Cu2HgS3SeSi in Cm, monoclinic by r²SCAN+SOC (remark: The undoped crystal's own electrons and holes change the coefficient by 10 μV/K or more up to 10¹⁸ per cm³ at 600 K and up to 10¹⁹ at 900 K, and the second set's often at heavier doping and lower temperature too. Those values, of which some even have their sign reversed, hang on the gap, and on giving electrons and holes the same relaxation time. r2SCAN usually makes a gap too narrow. HSE06 gives these bands a gap of 1.39 eV) -> undoped Seebeck coefficient with scattering by density of states (300 K) -964 μV/K, undoped Seebeck coefficient with scattering by density of states (600 K) -461 μV/K, undoped Seebeck coefficient with scattering by density of states (900 K) -288 μV/K
CdInPS in R3m, rhombohedral by HSE06+SOC -> undoped Seebeck coefficient with scattering by density of states (900 K) -861 μV/K